Q: What does DFT (r2SCAN) give for InCuPdBa (R3m, no. 160)?
A: The Ba 5p electron count per atom (filled states) is 6.0, the Ba 5p-band center vs. EF (occupied states) is -14.09 eV, the Pd 4d electron count per atom (filled states) is 9.5, the Pd 4d-band center vs. EF (occupied states) is -3.01 eV, the Cu 3d electron count per atom (filled states) is 9.8 and the Cu 3d-band center vs. EF (occupied states) is -2.93 eV.

Q: What does DFT (r2SCAN) give for Ir₃Y₂Si₅ (Ibam, no. 72)?
A: The plasma frequency is 2.46 eV, the square root of the mean-square Fermi velocity is 3.38 ×10⁵ m/s, the λ × ρ0 is 30.1 ×10⁻¹⁶ Ω m², the ħω_p,min is 2.21 eV, the ħω_p (max) is 2.85 eV and the resistivity scaling figure of merit ρλ for the best axis is 24.2 ×10⁻¹⁶ Ω m².